{"formula": "Sc2Be3C3", "sg": "P63/mmc", "xc": "r2SCAN+rVV10", "V/N [Å3/atom]": 9.5}
{"formula": "Ba₂LaPaO₆", "sg": "P2₁/c", "xc": "DFT (r2SCAN)", "V/N [Å3/atom]": 17.9}